Computed values

formula	symmetry	functional	density of electronic states g(E) within roughly 0.2 eV on either side of the Fermi level [states/eV per atom]
Pb₄AgNi	P4/mmm	AM05	0.546